Simulation summary

[HSE06 hybrid DFT] Sn6As5P (Cm, monoclinic) (remark: doubtful: it includes the strain energy of another functional's geometry): energy of mixing from SnP and SnAs in the C2/m structure = 0.998 meV/atom
[PET-OMat-S (machine-learned potential)] Sn6AsP5 (Cm) (remark: doubtful: it includes the strain energy of another functional's geometry): energy of mixing from SnP and SnAs in the C2/m structure = 0.749 meV/atom
[r2SCAN+SOC] Sn3As2P (C2/m, monoclinic) (remark: doubtful: it includes the strain energy of another functional's geometry): energy of mixing from SnP and SnAs in the C2/m structure = 1.88 meV/atom